Computed values

Co₂Fe₅Mn [Pmmm, #47], on the lattice of MnFe5Pd2
functional: DFT (PBEsol)
magnetic moment: 2.40 μB/atom